Computed values

Q: What does optB88-vdW give for Hf3AlN2 [Immm]?
A: The electronic density of states near the Fermi level (within about 0.2 eV) is 0.290 states/eV per atom.

Q: What does r²SCAN give for Hg4SiGe3 [R3m, rhombohedral] (at the lattice parameters of Sn4SiGe3)?
A: The electronic density of states near the Fermi level (within about 0.2 eV) is 0.337 states/eV per atom.

Q: What does r²SCAN give for CoNiGeSi3 [R3m, rhombohedral]?
A: The electronic density of states near the Fermi level (within about 0.2 eV) is 0.190 states/eV per atom.

Task: estimate the vdW-DF result for Au5Ag intermetallic [P-6m2, hexagonal].
Answer: electronic density of states near the Fermi level (within about 0.2 eV) 0.283 states/eV per atom

Task: estimate the SG4 result for Y2InC (yttrium indium carbide) [R-3m, rhombohedral] (remark: doubtful: the average over energy may be far from the value at the Fermi level itself, and can even change the other way).
Answer: electronic density of states near the Fermi level (within about 0.2 eV) 0.729 states/eV per atom

Task: estimate the DFT-LDA result for AgCuAl2 [I4/mmm] (on the lattice of AgCuZn2).
Answer: electronic density of states near the Fermi level (within about 0.2 eV) 0.372 states/eV per atom and Fermi-surface average of vF 8.758 10⁵ m/s

Task: estimate the r²SCAN result for Hg3Sn2Se2Te3 [R3m].
Answer: electronic density of states near the Fermi level (within about 0.2 eV) 0.276 states/eV per atom

Q: What does DFT-LDA give for Sn3P4 [P-43m] (on the lattice of Ge3P4)?
A: The electronic density of states near the Fermi level (within about 0.2 eV) is 0.048 states/eV per atom.

Task: estimate the HSE result for Pt2B (platinum boride) [P63/mmc, hexagonal] (biaxially strained by +2.25% in the (0001) plane).
Answer: electronic density of states near the Fermi level (within about 0.2 eV) 0.430 states/eV per atom and mean in-plane stress σ∥ (positive = tensile) 7.258 GPa

Q: What does DFT-LDA give for Mg3AgZn2 intermetallic [P4/mmm, tetragonal]?
A: The electronic density of states near the Fermi level (within about 0.2 eV) is 0.293 states/eV per atom.

Task: estimate the MS2 result for Zn3Ga intermetallic [I4/mmm, tetragonal].
Answer: electronic density of states near the Fermi level (within about 0.2 eV) 0.293 states/eV per atom and Fermi-surface average of vF 14.21 10⁵ m/s

Task: estimate the GGA-PBEsol result for Ti2ZrMoC4 (titanium zirconium molybdenum carbide) [Pmmm, orthorhombic].
Answer: electronic density of states near the Fermi level (within about 0.2 eV) 0.381 states/eV per atom, modulus of rigidity (Hill average) 195.2 GPa, VRH-averaged elastic modulus E 475.3 GPa, νH 0.218, polycrystalline longitudinal sound velocity 9.151 km s⁻¹ and shear sound speed (polycrystalline) 5.497 km s⁻¹

Q: What does MS-B86bl give for Ni2CuAl intermetallic [Fm-3m, cubic]?
A: The electronic density of states near the Fermi level (within about 0.2 eV) is 0.580 states/eV per atom, the Fermi-surface average of vF is 4.617 10⁵ m/s and the total energy with respect to the P4/mmm structure is 34.34 meV atom⁻¹.

Q: What does vdW-DF give for Mg2NbPd3 intermetallic [P4/mmm, tetragonal] (biaxially strained by +2% in the (100) plane)?
A: The electronic density of states near the Fermi level (within about 0.2 eV) is 0.469 states/eV per atom and the mean in-plane stress σ∥ (positive = tensile) is 3.719 GPa.

Task: estimate the LAK result for HfTiWC2 (hafnium titanium tungsten carbide) [R3m, rhombohedral].
Answer: electronic density of states near the Fermi level (within about 0.2 eV) 0.246 states/eV per atom

Task: estimate the AM05 result for Cs2HgF5 (cesium mercury fluoride) [P4/mmm, tetragonal].
Answer: electronic density of states near the Fermi level (within about 0.2 eV) 0.776 states/eV per atom